Crystal & Space group & Method & Remark & Mixing enthalpy with respect to Fm$\bar{3}$m NaBa$_2$O$_6$I and Fm$\bar{3}$m NaSr$_2$O$_6$I [meV/atom] \\
\hline
SrBaNaO$_6$I & F$\bar{4}$3m, No. 216 & r²SCAN & doubtful: it includes the strain energy of another functional's geometry & 6.767 \\